First-principles data

Formula  Symmetry  Case  Method  Remark  Magnetization M [μ_B/atom]  observed
Ca3FeNiO6  R-3c, #167  -  r²SCAN  -  0.4  -
LuNiBi  F-43m  on the lattice of LuNiSb  PBE  -  0.0  -
Ru3Ga  P63/mmc, #194  -  LDA  -  0.0  -
Ce2TeS  P4/mmm  +1% biaxial strain in the (100) plane  PBEsol  -  0.3  -
bismuth ferrite (BiFeO3)  P4mm, #99  -  PBEsol  not the ground state  0.9  BiFeO3 (perovskite): saturation moment per atom 0.01 μB (in a saturating field, 5 K, weak ferromagnetism of canted antiferromagnet, epitaxial film, SQUID magnetometry)
Fe6Ga2C  P4/mmm, #123  -2.4% (100) biaxial strain  LDA  -  1.1  -
Mn2NiCd  P4/mmm  on the lattice of Mn2NiAg  PBE  -  2.0  -
CoNi3Al4  Im-3m, #229  +0.5% (001) biaxial strain  PBEsol  -  0.1  -
CoPdNi6  P4/mmm, #123  -  PBEsol  -  0.7  -
AgCo3  Pm-3m, #221  in the RhCo3 lattice  PBE  -  1.3  -
MoMn2P12  C2/c, #15  -  PBE  -  0.0  -
V2FeSi  Fm-3m, #225  -  LDA (VWN)  not the ground state  0.4  -
Cr3FeAs4  P2/m, #10  -  revPBE  -  1.0  -
Cr2OSCl2  Pmm2, #25  in the Cr2OSBr2 lattice  HSEsol  -  1.0  -
NiAs-type chromium monotelluride  P63/mmc, #194  -  SCAN  -  2.0  saturation moment per atom 1.2 μB
CdMnS2  Cm, #8  uniaxial ε_[010] = -2.4%, ε_⊥ = 0  PBEsol  -  0.0  -